DFT results

With r²SCAN+D4, we obtain for NbWS₄ (Pm) a K0 of 54 GPa.
Calculations on LaCu3Si2 (C2/m) with r²SCAN yield a rigidity modulus of 55 GPa and an E of 142 GPa.
With r²SCAN+rVV10, we obtain for AgMg₂AlTe₄(0 0 1) surface (I4̄2m) a surface energy of 0.5 J m⁻².
Calculations on Ba8IrO2 (C2/m) with r²SCAN+rVV10 yield a volume per atom of 48 Å³ per atom.
With r²SCAN+rVV10, we obtain for Na₂MgSiO₄ (Pc) a net magnetic moment μ of 0.0 μB per atom.
With LDA, we obtain for gamma-Nb₄N₃ a rigidity modulus of 161 GPa and an E of 414 GPa.
With r²SCAN, we obtain for Nb₂Co (I4/mcm) a K0 of 210 GPa.
Calculations on the (21-30) surface of YPt2Zn3 (P6/mmm) with r²SCAN yield a surface energy of 1.4 J m⁻².
Calculations on Zr₂Be₂Pb (Cmmm) with r²SCAN yield a calculated bandgap energy of 0.0 eV.
As measured, Ag3Sn (Pmmn) has a band gap of 0 eV (a metal, no gap). With LDA, we obtain for Ag₃Sn (Pmmn) a calculated bandgap energy of 0.0 eV.
With r²SCAN, we obtain for Zr₁₆PdAs₁₅ (Im3̄m) a K0 of 126 GPa.
Calculations on NaInS₂ (R3̄m) with r²SCAN yield a minimum site-exchange energy of two unlike atoms of 1.45 eV.
Calculations on Ta₆C₅ (C2/m) with r²SCAN yield a rigidity modulus of 183 GPa and an E of 452 GPa.
With r²SCAN+rVV10, we obtain for Tl₂HgTe₂ (Pnma) (spin polarization neglected) a ΔEf of -0.2 eV/atom.
Calculations on Cr substituting for Tl in CsTlF₄ (Pbcm) with the study of a defect (r²SCAN, against HSE06's band edges) yield an energy of formation of the defect with the Fermi energy at the gap centre, in the growth limit that favours it of -0.08 eV.
With r²SCAN, we obtain for Cu₂₄Al₇Ge (Imm2) a rigidity modulus of 55 GPa and an E of 148 GPa.
Calculations on ZrSnTe₄ (Cmc2₁) with r²SCAN+rVV10 yield a rigidity modulus of 17 GPa and an E of 41 GPa.
With r²SCAN+rVV10, we obtain for LuCrB₄ (Pbam) a K0 of 216 GPa.
Calculations on Ti₁₃Pb₃ (Pmm2) with r²SCAN yield a ΔEf of -0.1 eV/atom.
Calculations on BeHf₆N₄(1 3 0) surface (Cmcm) with r²SCAN yield a surface energy of 1.9 J m⁻².
With r²SCAN+D4, we obtain for the (20-1) surface of monoclinic GeAs (C2/m) a surface energy of 0.1 J m⁻².
Calculations on CsYHgTe₃ (Cmcm) with HSE06 yield a calculated smallest direct gap of 1.74 eV and a bandgap calculated with spin–orbit coupling (SOC) of 1.49 eV.
With the study of doping limits (r²SCAN, against HSE06's band edges), we obtain for BaAlBO₄ (Cm) an n-type pinning energy below the CBM of 0.91 eV.
With GW (G₀W₀@r²SCAN), we obtain for MgMoN₂ (P6₃/mmc) (start: r²SCAN) a calculated bandgap energy of 1.3 eV.